First-principles data

SmPb₂Sn (P4/mmm) by PBEsol -> ΔE(f → empty bands) in the Hubbard-I limit 6.1 eV
Bi₂ScU₃Te₃ (P6₃/mcm) by PBEsol -> ΔE(f → empty bands) in the Hubbard-I limit 0.9 eV
EuTiTaO₆ (P312) by PBEsol -> ΔE(f → empty bands) in the Hubbard-I limit 8.3 eV
Na2Eu2Ti3O10 (I4/mmm) by PBEsol -> ΔE(f → empty bands) in the Hubbard-I limit 8.8 eV
PrSeS (P2₁/c) by PBEsol -> ΔE(f → empty bands) in the Hubbard-I limit 5.0 eV
CrB-type YbSi by PBEsol -> ΔE(f → empty bands) in the Hubbard-I limit 5.8 eV